Formula & Symmetry & System & Method & Result \\
\hline
Ca2TiFeO6 & P4/mmm & - & PET-OMat-S (machine-learned potential) & lowest optical-branch frequency at the BZ center (negative for an imaginary mode) -179.3 cm-1 \\
rhombohedral ordered Mg0.5Zn0.5O & R-3m, #166 & - & r²SCAN & lowest optical-branch frequency at the BZ center (negative for an imaginary mode) 112.9 cm-1; one-third of the trace of the high-frequency dielectric tensor 3.760; orientationally averaged refractive index in the long-wavelength limit 1.939; birefringence Δn (n_e − n_o) -0.030 \\
monoclinic Ge7Si5 & Cm, #8 & - & PET-OMat-S (machine-learned potential) & lowest optical-branch frequency at the BZ center (negative for an imaginary mode) 65.58 cm-1 \\
orthorhombic ordered Ge0.5Si0.5O2 & P21212, #18 & +2.4% biaxial strain in the (100) plane & GGA-PBEsol & lowest optical-branch frequency at the BZ center (negative for an imaginary mode) 227.0 cm-1; one-third of the trace of the high-frequency dielectric tensor 4.101; orientationally averaged refractive index in the long-wavelength limit 2.025 \\
rhombohedral ordered Ta0.625Nb0.375C & R3m, #160 & - & PET-OMAD-S (machine-learned potential) & lowest optical-branch frequency at the BZ center (negative for an imaginary mode) 54.17 cm-1 \\
tetragonal RuCoAl2 & P4/mmm, #123 & -0.8% biaxial strain in the (001) plane & GGA-PBEsol & lowest optical-branch frequency at the BZ center (negative for an imaginary mode) 186.3 cm-1 \\
trigonal MoRu2Co3 & P3m1, #156 & - & MACE-MPA-0 (machine-learned potential) & lowest optical-branch frequency at the BZ center (negative for an imaginary mode) 68.88 cm-1 \\
monoclinic HfSeTe & P2/m, #10 & -2.4% uniaxial strain along [100] & PBE+D3(BJ) & lowest optical-branch frequency at the BZ center (negative for an imaginary mode) 45.64 cm-1 \\